Calculated properties

compound; space group; functional; largest zero-frequency second-harmonic coefficient d for co-polarized fields [pm/V]; powder-averaged static SHG coefficient [pm/V]
cubic perovskite thallium magnesium fluoride; -; the static χ⁽²⁾, static, by perturbation theory; 0.00; 0.00
rhombohedral LiBiTi2O6 (lithium bismuth titanium oxide); R3; r2SCAN, static, by perturbation theory; 27.71; 16.73
Zn3Sb4O6F6; I-43m; r2SCAN, static, by perturbation theory; 1.45; 1.06
hexagonal BaCdOS; P63mc; r2SCAN, static, by perturbation theory; 4.61; 2.62
cubic BaSrInNbO6; F-43m; r2SCAN, static, by perturbation theory; 0.38; 0.28
hexagonal RbCd(CO3)F; P-6m2; r2SCAN, static, by perturbation theory; 4.98; 3.44